Simulation summary

When diffusion of the W vacancy along the (114)[1-10] symmetric tilt grain boundary in C11b WSi2 is calculated with GGA-PBEsol (remark: not checked against measurements), the segregation energy from the same defect in bulk WSi2 (negative if bound) is -1.29 eV.